{"compound": "clean tungsten (110) surface", "system": "reaction Hf(NMe2)4 → C8H23HfN4* + H* (by C-H scission; Hf(NMe2)4 = tetrakis(dimethylamido)hafnium) at a full inhibitor layer of tris(dimethylamino)(methyl)silane (bound by SiMe(NMe2)3 → SiC5H15N2* + C2H6N*; 1.3 per nm²), 1.48 nm² cell, gas at 10 Pa", "method": "transition-state theory on rev-vdW-DF2//r2SCAN+rVV10", "remark": "not checked against measurements; a product has no bond to the surface, and might desorb; an unconfirmed saddle; assumes that the H is carried off; the inhibitors move aside, over an unknown barrier; with estimated vibrations", "log10 of net reaction events per site per second at 150 °C, disregarding competing reactions": -18.1, "log10 of net reaction events per site per second at 250 °C, disregarding competing reactions": -16.0, "log10 of net reaction events per site per second at 350 °C, disregarding competing reactions": -14.5}
{"compound": "hydroxylated monoclinic HfO2(-111), with 2.3 terminal OH and 2.3 bridging OH per nm²", "system": "reaction O-[C3H9Si]* + Ru(EtCp)2 → O-Ru(EtCp)* + [C3H9Si]EtCp (Ru(EtCp)2 = bis(ethylcyclopentadienyl)ruthenium) at a full inhibitor layer of (dimethylamino)trimethylsilane (bound by SiMe3(NMe2) + H* → SiC3H9* + C2H7N; 3.1 per nm²), less one molecule per cell,, 1.31 nm² cell, gas at 10 Pa", "method": "transition-state theory on rev-vdW-DF2//r2SCAN+rVV10", "remark": "not checked against measurements; from a constrained structure, not a true saddle; the final products' energy is unknown; the reference layer relaxed to a lower form; with estimated vibrations", "log10 of net reaction events per site per second at 150 °C, disregarding competing reactions": -47.8, "log10 of net reaction events per site per second at 250 °C, disregarding competing reactions": -38.9, "log10 of net reaction events per site per second at 350 °C, disregarding competing reactions": -32.9}
{"compound": "clean ruthenium (0001) surface", "system": "reaction Hf(NMe2)4 → C8H23HfN4* + H* (by C-H scission; Hf(NMe2)4 = tetrakis(dimethylamido)hafnium) at a full inhibitor layer of phenol (bound by phenol → C6H5O* + ½ H2; 2.5 per nm²), 1.57 nm² cell, gas at 10 Pa", "method": "transition-state theory on r2SCAN+rVV10", "remark": "not checked against measurements; assumes that the H is carried off; with estimated vibrations", "log10 of net reaction events per site per second at 150 °C, disregarding competing reactions": -4.8, "log10 of net reaction events per site per second at 250 °C, disregarding competing reactions": -5.2, "log10 of net reaction events per site per second at 350 °C, disregarding competing reactions": -5.4}
{"compound": "clean copper (111) surface", "system": "reaction Cu(hfac)2 → Cu(hfac)* + hfac* (Cu(hfac)2 = bis(hexafluoroacetylacetonato)copper) at a full inhibitor layer of aniline (bound by aniline → C6H6N* + ½ H2; 5.4 per nm²), 1.48 nm² cell, gas at 10 Pa", "method": "transition-state theory on r2SCAN+rVV10", "remark": "not checked against measurements; a lower path may exist; an inhibitor lifts off the surface, over an unknown barrier; crowded by its periodic images; from a constrained structure, not a true saddle; includes a rearrangement of the surface; the final products' energy is unknown; the inhibitors move aside, over an unknown barrier; with estimated vibrations", "log10 of net reaction events per site per second at 150 °C, disregarding competing reactions": -66.6, "log10 of net reaction events per site per second at 250 °C, disregarding competing reactions": -54.1, "log10 of net reaction events per site per second at 350 °C, disregarding competing reactions": -45.5}
{"compound": "a-Si3N4 with an areal density of 4.3 per nm² for NH2 and 4.3 per nm² for NH", "system": "reaction [C8H18O3P]* + Ru(tmm)(CO)3 → [C8H18O3P]Ru(tmm)(CO)2* + CO (Ru(tmm)(CO)3 = tricarbonyl(trimethylenemethane)ruthenium) at a full inhibitor layer of octylphosphonic acid (bound by OctPO3H2 + NH2* → PC8H18O3* + NH3; 4.3 per nm²), less one molecule per cell,, 1.16 nm² cell, gas at 10 Pa", "method": "transition-state theory on optB88-vdW//r2SCAN+rVV10", "remark": "not checked against measurements; a lower path may exist; a structure isn't fully relaxed; energies may be too low, as the slab itself rearranged; from a constrained structure, not a true saddle; its edge-sharing tetrahedra may be unusually reactive; one patch of a glass that a learned potential made; the final products' energy is unknown; the reference layer relaxed to a lower form; the slab has a lower form; with estimated vibrations", "log10 of net reaction events per site per second at 150 °C, disregarding competing reactions": -52.2, "log10 of net reaction events per site per second at 250 °C, disregarding competing reactions": -42.3, "log10 of net reaction events per site per second at 350 °C, disregarding competing reactions": -35.5}
{"compound": "clean TiN(100)", "system": "reaction CH3O3S* + H2 → MeSO3H + H* at a full inhibitor layer of methanesulfonic acid (bound by MeSO3H → CH3SO3* + ½ H2; 5.6 per nm²), 1.78 nm² cell, gas at 10 Pa", "method": "transition-state theory on r2SCAN+rVV10", "remark": "this method missed its lab check on layers' densities and losses", "log10 of net reaction events per site per second at 150 °C, disregarding competing reactions": -31.3, "log10 of net reaction events per site per second at 250 °C, disregarding competing reactions": -23.6, "log10 of net reaction events per site per second at 350 °C, disregarding competing reactions": -18.8, "log10 of net reaction events per site per second at 450 °C, disregarding competing reactions": -15.7}
{"compound": "amorphous SiO2 surface with an OH density of 4.1 nm⁻²", "system": "reaction [C7H17NO2Si]H* + Ru(EtCp)2 → [C7H17NO2Si]Ru(EtCp)* + EtCpH (Ru(EtCp)2 = bis(ethylcyclopentadienyl)ruthenium) at a full inhibitor layer of (3-aminopropyl)triethoxysilane (bound by APTES + H* → SiC7H18NO2* + C2H6O; 1.4 per nm²), 1.45 nm² cell, gas at 10 Pa", "method": "transition-state theory on r2SCAN+rVV10", "remark": "not checked against measurements; an unconfirmed saddle; one patch of a glass that a learned potential made; the separated products may be too high; the slab has a lower form; with estimated vibrations", "log10 of net reaction events per site per second at 150 °C, disregarding competing reactions": -25.8, "log10 of net reaction events per site per second at 250 °C, disregarding competing reactions": -20.6, "log10 of net reaction events per site per second at 350 °C, disregarding competing reactions": -17.7}
{"compound": "hydroxylated monoclinic ZrO2(-111), with 4.5 bridging OH per nm², carrying the product of O-H* + Mo(NMe2)4 → O-Mo(NMe2)3* + HNMe2", "system": "reaction Mo(NMe2)3* + H2 → MoH(NMe2)2* + HNMe2 (with further changes of bonds), 1.33 nm² cell, gas at 10 Pa", "method": "transition-state theory on rev-vdW-DF2//r2SCAN+rVV10", "remark": "not checked against measurements; a barrierless path may exist; a bond of the adsorbed molecule is much longer than in the gas; a structure isn't fully relaxed; includes a rearrangement of the surface; other bonds change too; the precursor's own reaction is doubtful", "log10 of net reaction events per site per second at 150 °C, disregarding competing reactions": -8.2, "log10 of net reaction events per site per second at 250 °C, disregarding competing reactions": -6.2, "log10 of net reaction events per site per second at 350 °C, disregarding competing reactions": -4.8, "log10 of net reaction events per site per second at 450 °C, disregarding competing reactions": -3.9}
{"compound": "hexagonal La2O3(0001) surface with a hydroxyl density of 10.0 OH/nm²", "system": "reaction O-H* + Hf(NMe2)4 → O-Hf(NMe2)3* + HNMe2 (Hf(NMe2)4 = tetrakis(dimethylamido)hafnium), 1.20 nm² cell, gas at 10 Pa", "method": "transition-state theory on r2SCAN+rVV10", "remark": "this method missed its lab check on sticking probabilities; a lower path may exist; includes a rearrangement of the surface; other bonds change too; the slab has a lower form; the surface has many forms, and lower ones may exist", "log10 of net reaction events per site per second at 150 °C, disregarding competing reactions": 4.1, "log10 of net reaction events per site per second at 250 °C, disregarding competing reactions": 4.1, "log10 of net reaction events per site per second at 350 °C, disregarding competing reactions": 4.0, "log10 of net reaction events per site per second at 450 °C, disregarding competing reactions": 3.8}